Sc₃Pd₁₂Sb (P4/mmm, no. 123), neutral vacancy on the Pd sublattice (V_{Pd}) (site 1 of 5), supercell size: 32 atoms by r2SCAN+SOC => DOS near EF (about ±0.4 eV) 0.435 states/eV per atom